DFT results

| Crystal | Symmetry | Case | Method | Remark | Result |
|---|---|---|---|---|---|
| monoclinic Ga<sub>2</sub>O<sub>3</sub> | - | (V<sub>Ga</sub>–S<sub>O</sub>) defect complex, on the Ga site with 4 O neighbours at a mean 1.84 Å and the O site with 3 Ga neighbours at a mean 1.87 Å, net spin 0 μB at charge +1 and 1 μB at charge 0 | HSE06 | one charge is never the lowest (negative U); the same atoms are lower as another defect; it has rearranged away from the named sites | generalised configuration coordinate offset ΔQ between the +1 and 0 charge states 3.96 amu^½ Å; peak atomic displacement for the +1/0 charge-state pair 0.53 angstrom |
| cubic Y2O3 | Ia-3 | Sn on Y's site, on the Y site with 6 O neighbours at a mean 2.28 Å, net spin 0 μB at charge +1 and 1 μB at charge 0 | DD-r²SCAN | one charge is never the lowest (negative U) | generalised configuration coordinate offset ΔQ between the +1 and 0 charge states 2.58 amu^½ Å; peak atomic displacement for the +1/0 charge-state pair 0.31 angstrom |
| zinc blende SiGe | F-43m | (V<sub>Ge</sub>–P<sub>Si</sub>) defect complex, an ordered alloy, net spin 0 μB at charge -1 and 1 μB at charge -2 | r²SCAN | the same atoms are lower as another defect; one charge would lose its carrier to a band | generalised configuration coordinate offset ΔQ between the -1 and -2 charge states 2.26 amu^½ Å; peak atomic displacement for the -1/-2 charge-state pair 0.18 angstrom |
| alpha-quartz GeO2 | P3121 | Ti on Ge's site, net spin 1 μB at charge +1 and 0 μB at charge 0 | DD-r²SCAN | the same atoms are lower as another defect | generalised configuration coordinate offset ΔQ between the +1 and 0 charge states 2.67 amu^½ Å; peak atomic displacement for the +1/0 charge-state pair 0.19 angstrom |
| diamond (C) | - | (Mg<sub>C</sub>–Ge<sub>C</sub>) defect complex, net spin 1 μB at charge +1 and 0 μB at charge 0 | HISS | it has rearranged away from the named sites | generalised configuration coordinate offset ΔQ between the +1 and 0 charge states 0.95 amu^½ Å; peak atomic displacement for the +1/0 charge-state pair 0.14 angstrom |
| rhombohedral lanthanum aluminate | R3̄c, rhombohedral | Bi dopant on an Al site, N↑ − N↓ equivalent to 1 μB at q = +1 and 0 μB at q = 0 | HSE06 | one charge is never the lowest (negative U) | generalised configuration coordinate offset ΔQ between the +1 and 0 charge states 4.31 amu^½ Å; peak atomic displacement for the +1/0 charge-state pair 0.35 angstrom |
| wurtzite AlN | P63mc | P on N's site, net spin 0 μB at charge +2 and 1 μB at charge +1, in a metastable form at charge +2 | r²SCAN | one charge would lose its carrier to a band | generalised configuration coordinate offset ΔQ between the +2 and +1 charge states 5.97 amu^½ Å; peak atomic displacement for the +2/+1 charge-state pair 0.75 angstrom |
| cubic BAs | - | Ti<sub>B</sub>, net spin 1 μB at charge 0 and 2 μB at charge -1 | r²SCAN | - | generalised configuration coordinate offset ΔQ between the 0 and -1 charge states 0.56 amu^½ Å; peak atomic displacement for the 0/-1 charge-state pair 0.02 angstrom |
| rutile SnO<sub>2</sub> | P4<sub>2</sub>/mnm | Ag<sub>Sn</sub>, net spin 1 μB at charge 0 and 2 μB at charge -1 | r²SCAN | - | generalised configuration coordinate offset ΔQ between the 0 and -1 charge states 1.39 amu^½ Å; peak atomic displacement for the 0/-1 charge-state pair 0.10 angstrom |
| hexagonal La2O3 | P-3m1 | Ti on La's site, net spin 1 μB at charge 0 and 0 μB at charge -1, in a metastable form at charge -1 | DD-r²SCAN | a lower electronic state was found | generalised configuration coordinate offset ΔQ between the 0 and -1 charge states 2.86 amu^½ Å; peak atomic displacement for the 0/-1 charge-state pair 0.15 angstrom |
| wurtzite ZnO | P6<sub>3</sub>mc | Pt<sub>Zn</sub>, net spin 0 μB at charge 0 and 1 μB at charge -1, in a metastable form at charge 0 | HSE06 | - | generalised configuration coordinate offset ΔQ between the 0 and -1 charge states 3.37 amu^½ Å; peak atomic displacement for the 0/-1 charge-state pair 0.23 angstrom |
| diamond cubic Si | - | (Si<sub>i</sub>–Au<sub>Si</sub>) defect complex, net spin 1 μB at charge 0 and 0 μB at charge -1, in a metastable form at charge 0 | HISS | it has rearranged away from the named sites; one charge is never the lowest (negative U) | generalised configuration coordinate offset ΔQ between the 0 and -1 charge states 16.62 amu^½ Å; peak atomic displacement for the 0/-1 charge-state pair 1.13 angstrom |
| zinc-blende ZnS | F-43m | vacancy of S, net spin 1 μB at charge +1 and 0 μB at charge 0 | r²SCAN | one charge is never the lowest (negative U) | generalised configuration coordinate offset ΔQ between the +1 and 0 charge states 10.51 amu^½ Å; peak atomic displacement for the +1/0 charge-state pair 0.68 angstrom |
| HfZrO<sub>4</sub> | Pc | Cr<sub>Hf</sub>, net spin 1 μB at charge +1 and 2 μB at charge 0 | HISS | - | generalised configuration coordinate offset ΔQ between the +1 and 0 charge states 3.40 amu^½ Å; peak atomic displacement for the +1/0 charge-state pair 0.34 angstrom |
| zinc blende GaAs | - | Rh<sub>Ga</sub>, net spin 1 μB at charge +1 and 2 μB at charge 0 | r²SCAN | the spin is unsure | generalised configuration coordinate offset ΔQ between the +1 and 0 charge states 2.18 amu^½ Å; peak atomic displacement for the +1/0 charge-state pair 0.10 angstrom |
| 4H-SiC | P6<sub>3</sub>mc | Al<sub>C</sub>, on the quasi-cubic site of C, net spin 1 μB at charge +2 and 2 μB at charge +1, in a metastable form at charge +1 | HISS | the same atoms are lower as another defect; the spin is unsure | generalised configuration coordinate offset ΔQ between the +2 and +1 charge states 4.04 amu^½ Å; peak atomic displacement for the +2/+1 charge-state pair 0.54 angstrom |